crystal & symmetry & case & functional & computed band-gap energy [eV] & lab value \\
\hline
CoP3 & Im-3 & +1.5% biaxial strain in the (111) plane, other dimensions held & DFT (PBE) & 0.00 & unstrained CoP3 (skutterudite, Im-3): band gap = 0.43 eV (298 K) \\